tetragonal Pt2 Si1 (#139), isolated 0.81 nm thick (112) slab, 4-monolayer film, J ∥ [1-10], 300 K by DFT (r2SCAN) (remark: not checked against measurements) => ballistic conductance per width (Fermi level shifted by -0.2 eV) 5.97 G₀/nm, ballistic conductance per width (Fermi level shifted by -0.1 eV) 5.97 G₀/nm, ballistic conductance per width (Fermi level shifted by +0.1 eV) 5.74 G₀/nm, ballistic conductance per width (Fermi level shifted by +0.2 eV) 5.81 G₀/nm
OsSi (Pm-3m), free-standing 2.97 nm thick (111) film, 35 atomic layers, both faces Si-terminated, 300 K, current along [1-21] by DFT (r2SCAN) (remark: not checked against measurements) => ballistic conductance per width (Fermi level shifted by -0.2 eV) 14.0 G₀/nm, ballistic conductance per width (Fermi level shifted by -0.1 eV) 13.5 G₀/nm, ballistic conductance per width (Fermi level shifted by +0.1 eV) 14.9 G₀/nm, ballistic conductance per width (Fermi level shifted by +0.2 eV) 13.3 G₀/nm
orthorhombic Si2 Zr1 (#63), isolated 1.83 nm thick (001) slab, 10-monolayer film, J ∥ [100], 300 K by RPBE on rescaled r²SCAN geometries (remark: not checked against measurements) => ballistic conductance per width 5.57 G₀/nm, ballistic conductance per cross-sectional area 0.234 ×10¹⁵ S/m², ratio to the bulk's ballistic conductance per area 0.686, ratio to the bulk's conductivity (at the same constant relaxation time) 0.434
cubic Al1 Pt1 (#198), isolated 1.22 nm thick (100) slab, thickness: 10 atomic layers, both terminations: Al/Pt, cut 0.92 Å above the next Al/Pt layer, top-face adsorbate: O (ordered, 4.2 atoms/nm²), T: 300 K, current: in-plane <100> axis of lower conductance by PBEsol + non-self-consistent spin-orbit coupling on rescaled r²SCAN geometries (remark: not checked against measurements) => ballistic conductance per width 3.45 G₀/nm, ballistic conductance per cross-sectional area 0.220 ×10¹⁵ S/m², ratio to the bulk's ballistic conductance per area 1.11, ratio to the bulk's conductivity (at the same constant relaxation time) 0.882, ratio to the clean film's ballistic conductance (along the same crystal direction) 0.769